Calculated properties

compound	system	functional	theoretical electronic band gap [eV]
LuTlPI	sheet, two monolayers in the same orientation, thallium above lutetium	DFT-LDA	1.28